First-principles data

crystal; system; method; remark; result
amorphous phase of In-Ga-Zn-O with 1:3:6 cation stoichiometry; "Ga atom (bonded to 4 O; 3.67 Å from the defect) at an O vacancy (charge +2; the missing O was bonded to 1 Ga and 3 Zn; nearest metals Zn at 2.2 Å, Ga at 2.3 Å, Zn at 2.5 Å, Zn at 2.6 Å and Ga at 3.1 Å)"; DFT-r2SCAN; "not checked against measurements; a learned potential made the glass; includes a lasting rearrangement of the glass; without the cell's charged background, about 0.2 eV higher per unit of positive charge; with the core hole its sign may differ"; "ΔE_B(Ga 1s, initial state) with respect to the pristine-film Ga average -0.07 eV; Ga 1s binding energy shift without final-state effects, relative to the same atom in the absence of the defect -0.12 eV"
the reaction Mo(cyclo[CCHCHCHCH])(Cp)* → Mo(Cp)* + cyclo[CCHCHCHCH]* on Mo(111); -; RPBE//rev-vdW-DF2; "an adsorbate's ring lies on the surface, and has nearly left its metal; the barrier may be far too high, as the path may not begin at the reactant's lowest pose"; forward activation barrier from the adsorbed reactant 1.05 eV